Simulation summary

With r²SCAN, we obtain for B₂CoFe (space group Pmc2₁, no. 26) (remark: doubtful: it includes the strain energy of another functional's geometry) an E_f of -0.24 eV atom⁻¹.